We ran PBEsol on HSE06 geometries on a Ga–Zn defect pair (GaAl–ZnAl) in α-Al2O3 (charge +1, spin 1, about C1 symmetry) (remark: HSE06, which gave the structure, may spread the hole too far) and found that its summed spin population Σρ(Al) is -0.01 electrons, its summed spin population Σρ(Ga) is 0.00 electrons, its summed spin population Σρ(O) is 1.82 electrons and its summed spin population Σρ(Zn) is 0.19 electrons.
We ran PBEsol on HSE06 geometries on a S–vacancy defect pair (SN–VAl) in AlN (charge -1, spin 1/2, about C1 symmetry) and found that its summed spin population Σρ(Al) is 0.03 electrons, its summed spin population Σρ(N) is 0.92 electrons and its summed spin population Σρ(S) is 0.05 electrons.